Calculated properties

1. Sr3(BO3)P (P63/mmc), (0001) surface, ending in half a plane of P over Sr: r2SCAN meta-GGA surface energy 1.2 J/m²